First-principles data

PdAl2 in Fm-3m was studied in LDA, where its density of states within about 0.4 eV of the Fermi level equals 0.398 states/eV per atom.
Within LDA, Ba3MgZn2Cu6 in C2/m (remark: doubtful) is found to have a density of states within about 0.4 eV of the Fermi level of 0.494 states/eV per atom.
Within r2SCAN+D3(BJ), ZrTiPSe₂ in #10 is found to have a density of states within about 0.4 eV of the Fermi level of 0.374 states/eV per atom, a highest zone-centre vibration of the computed cell of 397.2 cm⁻¹ and an energy of mixing from Ti2PSe2 and Zr2PSe2 in the R-3m structure of 28.79 meV/atom.
Within PBEsol, In₆Sb₃Te₂Se in #12 is found to have a density of states within about 0.4 eV of the Fermi level of 0.372 states/eV per atom.
Within PBEsol, Y₆Si₃TeS₂ in #12 is found to have a density of states within about 0.4 eV of the Fermi level of 0.284 states/eV per atom, a shear modulus (Hill average) of 45.54 GPa, a Young's modulus (Hill average) of 114.6 GPa, a highest zone-centre vibration of the computed cell of 293.3 cm⁻¹, an energy of mixing from Y2SiTe and Y2SiS in the P4/mmm structure of 8.081 meV/atom and a Poisson's ratio (Hill average) of 0.258.
Within HSE06, La4Pt2Si5Ge in Fmm2 is found to have a density of states within about 0.4 eV of the Fermi level of 0.367 states/eV per atom and an energy of mixing from La2PtGe3 and La2PtSi3 in the Pmm2 structure of -5.249 meV/atom.
the titanium manganese germanide Ti₇MnGe₄ in #12 (+1.6% (001) biaxial strain) was studied in HSE06, where its density of states within about 0.4 eV of the Fermi level equals 0.535 states/eV per atom, its energy relative to the unstrained cell equals 8.731 meV/atom and its mean in-plane stress, positive in tension equals 5.422 GPa.
intermetallic Fe₂Al₃ in #164 was studied in HSE06, where its density of states within about 0.4 eV of the Fermi level equals 0.241 states/eV per atom and its largest spin moment on one atom equals 2.773 μB.
the lanthanum tin selenide La₄SnSe₃ in #139 was studied in HSE06, where its density of states within about 0.4 eV of the Fermi level equals 0.353 states/eV per atom.
the platinum silicide Pt₃Si₂ in #63 was studied in PBEsol, where its density of states within about 0.4 eV of the Fermi level equals 0.325 states/eV per atom, its shear modulus (Hill average) equals 65.27 GPa, its Young's modulus (Hill average) equals 178.3 GPa, its highest zone-centre vibration of the computed cell equals 373.5 cm⁻¹, its Poisson's ratio (Hill average) equals 0.366 and its longitudinal speed of sound in a polycrystal equals 4.636 km/s.
Within HSE06, intermetallic TaV₂Pd₂ in #69 is found to have a density of states within about 0.4 eV of the Fermi level of 0.629 states/eV per atom, a highest zone-centre vibration of the computed cell of 264.2 cm⁻¹ and an energy of mixing from Ta3Pd2 and V3Pd2 in the I4/mmm structure of 83.34 meV/atom.
Within PBEsol, the yttrium tantalum niobium selenide Y₂TaNbSe₈ in #5 is found to have a density of states within about 0.4 eV of the Fermi level of 0.143 states/eV per atom, a shear modulus (Hill average) of 28.09 GPa, a Young's modulus (Hill average) of 74.09 GPa, a Poisson's ratio (Hill average) of 0.319, a longitudinal speed of sound in a polycrystal of 4.103 km/s and a transverse speed of sound in a polycrystal of 2.116 km/s.